Computed values

| Compound | Case | Functional | Remark | E_vac(P+ face) − E_vac(P− face) [eV] |
|---|---|---|---|---|
| a free-standing (111) film of 5 cation layers cut from polar orthorhombic (Pca21) HfO2 | polar axis c, with 2 H2O taken up on each face and 1 × (H⁺ taken off on the positive face and H⁺ added on the negative face) per 45 Å² cell | r2SCAN on r2SCAN+rVV10 geometries | not checked against measurements; sensitive to the arrangement of H | -0.33 |
| free-standing (011) slab of polar orthorhombic (Pca21) ZrO2 with 12 cation layers | P along [001], double-sided H2O adsorption (3 per face) with 1 H⁺ removed at P+ and re-adsorbed at P−, all per 38 Å² cell | r2SCAN+rVV10 | not checked against measurements; sensitive to the arrangement of H | 0.49 |